DFT results

r²SCAN+D3(BJ) run on (0 0 1)-oriented ordered Sr₀.₇Ca₀.₃ surface (#2), 10.2 Å film finished: average DOS within approximately ±0.2 eV of the Fermi level = 1.261 states/eV per atom
HSE12s run on (1 0 1)-oriented NiNbGe₂ surface (#129), 10.1 Å film finished: average DOS within approximately ±0.2 eV of the Fermi level = 0.292 states/eV per atom, spin polarization near the Fermi level = -9.77 %, highest spin moment of any atom = 1.062 Bohr magnetons
PET-OMat-S (machine-learned potential) run on (101̄0)-oriented Sc₂Au₃In surface (#164), 12.3 Å film finished: surface energy per unit area = 1.06 J/m^2
r²SCAN run on LaScB₂O₆ (#148) finished: cell parameter a = 4.978 Å, lattice parameter c = 16.52 Å
LDA run on CuAsTe3 (Cmc21), (110) surface, 12.4 Å film finished: electron affinity χ = 4.54 eV
OFR2 run on Y8CP3S4 (R-3m), neutral Y interstitial, 32-atom cell finished: average DOS within approximately ±0.4 eV of the Fermi level = 0.368 states/eV per atom
HISS+SOC run on MoWPt4Ni3 (Cm) (remark: doubtful: it includes the strain energy of another functional's geometry) finished: mixing energy relative to W₂Pt₄Ni₃ and Mo₂Pt₄Ni₃ in the C2/m structure = -0.177 meV per atom
r²SCAN+rVV10 run on Ti₄VO₈ (#12), Vac_Ti× center (site 1 of 3), 26-atom cell (remark: doubtful) finished: net spin magnetic moment per cell = 3.947 Bohr magnetons
GGA-PBEsol run on ZnTe (F-43m), Sc substituting for Zn, 1 in 16 finished: calculated width of the largest electronic gap close to E_F = 1.342 eV, calculated HOMO-LUMO energy gap ΔE_HL = 0.000 eV [lab value: undoped ZnTe (zinc blende, F-43m): band gap = 2.25 eV]
MS-B86bl run on La₃Ir₈In (#160), Ga_In center, 1 in 4 finished: average DOS within approximately ±0.4 eV of the Fermi level = 0.881 states/eV per atom
r²SCAN run on Y₅Ir₃ (#193), Lu_Y center (14-fold site), 1 in 20 finished: substitution energy = -0.23 eV
GGA-PBEsol run on fergusonite SmNbO₄ finished: highest spin moment of any atom = 4.929 Bohr magnetons